When TiTa2Nb3N6 in P3m1 ((0001) plane strained biaxially by -0.8%) is calculated with r²SCAN, the V/N is 10.5 Å³ per atom.